{"compound": "monoclinic NbTe₃I", "space_group": "C2/c, #15", "method": "r²SCAN+rVV10", "magnetization M [Bohr magnetons per atom]": 0.00}